Calculated properties

optB88-vdW//rev-vdW-DF2 predicts that the reaction HfCp2(NH)Cl* + H* → HfCp2(NH)* + HCl* on Hf/N-terminated HfN(100) (remark: the same calculation in rev-vdW-DF2 missed its lab check; the barrier may be far too high, as the path may not begin at the reactant's lowest pose; the path's real top is probably higher; probably too high; only an estimate, as no saddle converged; a reactant or product has no intact minimum) has a barrier height from the separately adsorbed reactants of 3.70 eV.
RPBE//rev-vdW-DF2 predicts that the surface reaction CHCHCHCHCH(ads) + O(ads) → CHCHCCHCH(ads) + OH(ads) on Ir(100) (remark: a lower path, on which other bonds change too, may exist) has a barrier height from the separately adsorbed reactants of 1.56 eV.
RPBE//rev-vdW-DF2 predicts that SiH4* + Cl* → SiH3* + HCl* on TaSi2(10-12) (Si termination, precovered with 9.2 Cl per nm²) (lateral cell area: 1.53 nm²) (remark: the surface itself rearranges; an adsorbed state may be short-lived; the layer rearranges into a higher form than its reference, and a lower one may exist; the layer has a lower arrangement that the search missed; the barrier may be too high, as the path starts above the reactants' lowest state; may include a further rebuilding of the surface; the layer is metastable; only an estimate, as no saddle converged) has a barrier height from the separately adsorbed reactants of 4.11 eV.
rev-vdW-DF2 predicts that the surface reaction MoOCl3(ads) + Si(ads) → MoOCl2(ads) + SiCl(ads) on Mo(110) bearing 10.7 preadsorbed Si per nm² (lateral cell area: 1.12 nm²) (remark: this method missed its lab check on clean surfaces' barriers; the surface itself rearranges; an adsorbed state may be short-lived) has a barrier height from the separately adsorbed reactants of 0.33 eV.
rev-vdW-DF2 gives the reaction ZrCp2Cl2* + H* → ZrCpCl2* + CpH* on Si-terminated ZrSi2(021) (axes c < a < b) (remark: this method missed its lab check; the barrier may be far too high, as the path may not begin at the reactant's lowest pose; DFT didn't follow the whole path) a barrier height from the separately adsorbed reactants of 1.50 eV.
optB88-vdW//rev-vdW-DF2 predicts that the reaction Ti(CH3CH(CH3)O)2* + H* → Ti(CH3CH(CH3)O)* + CH3CH(CH3)OH* on Si/Ti-terminated Ti5Si3(0001) (remark: the same calculation in rev-vdW-DF2 missed its lab check; the program warned about an electronic state) has a barrier height from the separately adsorbed reactants of 3.22 eV.
r2SCAN+rVV10//rev-vdW-DF2 predicts that the reaction HfF4* + SiH3* → HfF3* + SiH3F* on Si-terminated HfSi(210) (axes b < c < a) (remark: the same calculation in rev-vdW-DF2 missed its lab check) has a barrier height from the separately adsorbed reactants of 1.05 eV.
r2SCAN+rVV10//rev-vdW-DF2 predicts that the reaction of adsorbed HI with adsorbed F to give adsorbed HF and adsorbed I on Rh(111) pre-covered with 11.9 F atoms per nm² (lateral cell area: 1.01 nm²) (remark: the same calculation in rev-vdW-DF2 missed its lab check on clean surfaces' barriers; an adsorbed state may be short-lived; the path may rise further; only an estimate, as no saddle converged; the slab's lower magnetic state isn't used; the top lies below the separated reactants or products) has a barrier height from the separately adsorbed reactants of -0.25 eV and a reverse reaction barrier with respect to separately adsorbed products of 2.31 eV.